Computed values

Calculations on the gas-phase silylation TiF4 + Si2H6 → Ti(SiH3)F3 + SiH3F with PW6B95-D3(BJ)//ωB97X-D3(BJ) (remark: not checked against measurements) yield an enthalpy of activation at 298 K (singlet pathway, from separated reactants) of 139.6 kJ mol⁻¹.

With r2SCAN+rVV10, we obtain for AlMeCl2 adsorbed on Si(100)-(2×1), with one Cl on each dimer atom (adsorbed without dissociation, 0.85/nm²) (remark: not checked against measurements; counts from the monomer, though the vapour can be largely dimers; at best metastable, as a reacted form is lower in r2SCAN+rVV10) an energy of adsorption, negative when adsorption is favorable of -0.43 eV.